[r2SCAN] amorphous oxide of Ga and Zn in the atomic ratio 2:1, Ga atom (bonded to 4 O; 3.40 Å from the defect) (the higher in shift of 2 such) at an O vacancy holding two H (charge 0; as two H on metals; the missing O was bonded to 3 Ga; nearest metals Ga at 1.9 Å, Ga at 2.0 Å, Ga at 2.4 Å, Ga at 3.3 Å and Ga at 3.4 Å) (remark: not checked against measurements; a learned potential made the glass; with the core hole its sign may differ): initial-state Ga 1s core-level binding energy shift relative to the Ga average in the defect-free film = 0.13 eV, initial-state Ga 1s core-level binding energy shift relative to the same atom in the defect-free structure = -0.07 eV
[rev-vdW-DF2] inward migration of atomic hydrogen at the (110) surface of molybdenum, 1.8 H atoms/nm², from the lowest-energy site within 2.15 Å below the surface to the lowest-energy site at a depth of 2.15–4.3 Å: energy barrier for the entire pathway, neglecting zero-point vibrational energy = 0.25 eV, zero-point vibrational energy (ZPVE) correction to the barrier height = -0.03 eV, rate prefactor ν at 300 °C = 1.1e+13 s⁻¹